Calculated properties

ordered WS1.5Se0.5 (P2_1/m, #11) / GW (G₀W₀@PBE) / theoretical smallest valence-to-conduction band gap at the same k-point: 1.887 eV